First-principles data

Crystal	System	Method	Remark	log10 of the net rate per site in s⁻¹ at 250 °C, ignoring competing reactions	log10 of the net rate per site in s⁻¹ at 400 °C, ignoring competing reactions	log10 of the net rate per site in s⁻¹ at 550 °C, ignoring competing reactions
methylated amorphous SiO2 with 2.8 Si-CH3/nm² and 1.4 OH/nm² (model of SiOCH)	reaction O-H* + SiH2I2 → O-SiH2I* + HI at a full inhibitor layer of (dimethylamino)trimethylsilane (bound by SiMe3(NMe2) + H* → SiC3H9* + C2H7N; 0.7 per nm²), 1.45 nm² cell, gas at 10 Pa	transition-state theory on r2SCAN+rVV10	not checked against measurements; one patch of a glass that a learned potential made; the slab may have a lower form; with estimated vibrations	-9.6	-7.7	-6.5